Within TASK, a C vacancy with added H near the interface of nitrided SiO2 on the polar faces of 4H-SiC (Si-face 4H-SiC(0001)/nitrided SiO2 interface 1, 3.8 Å on the 4H-SiC side) (remark: one site in one model; one charge is only metastable; the passivant doesn't stay bonded at the defect; the defect moves or rebonds away from this site; the same calculation in HSE06 missed its lab check) is found to have an E_t − E_v (-1/-2), 4H-SiC of 3.11 eV. Within HISS, a near-interface V_Si at Al2O3/4H-SiC(0001) (site bonded to 3 C + 1 O, 0.8 Å into 4H-SiC from interface 1 on its Si face (0001) against Al2O3) (remark: one site in one model; a metastable level in HSE06; the defect moves or rebonds away from this site; includes a wider rearrangement of the stack; not converged with the cell's size; the same calculation in HSE06 missed its lab check) is found to have an E_t − E_v (-2/-3), 4H-SiC of 1.34 eV.